According to HSE06, oxygen interstitial near the heterointerface of an amorphous SiO2 film on amorphous InGaZnO4 (5.1 Å into the amorphous InGaZnO4 from interface 1, bonded to 1 O at charge +2, bonded to 1 Ga + 1 In + 1 Zn at charge 0) (remark: one site in one model; a metastable level; the glass itself may hold the carrier; includes a wider rearrangement of the stack; not converged with the cell's size; its depth differs with its charge; this method missed its lab check) has a +2/+1 trap level above the valence band edge of amorphous InGaZnO4 of 1.89 eV, an EC − Et (+2/+1, a-InGaZnO4) of 0.73 eV, a +2/+1 trap level above the valence band edge of amorphous SiO2 of 2.26 eV and an EC − Et (+2/+1, a-SiO2) of 5.21 eV. According to HSE06, C on O's site with added F near the interface of amorphous Al2O3 on amorphous InGaZnO4 (6.3 Å into the amorphous InGaZnO4 from interface 2) (remark: one site in one model; the glass itself may hold the carrier; includes a wider rearrangement of the stack; its depth differs with its charge; this method missed its lab check) has a +5/+3 trap level above the valence band edge of amorphous InGaZnO4 of 2.24 eV.